Calculated properties

| Formula | Symmetry | Functional | Remark | CBM effective mass [m₀] |
|---|---|---|---|---|
| CaCu3SiGe3O12 | R-3 | PBEsol | doubtful | 4.62 |
| AlB₂P₂As | I4̄m2 | HSE12 | - | 0.38 |
| CaSn2Te3 | Immm | r2SCAN+SOC | - | 0.12 |
| CdPb₃Ta₄O₁₄ | R3̄m | PBEsol | - | 0.97 |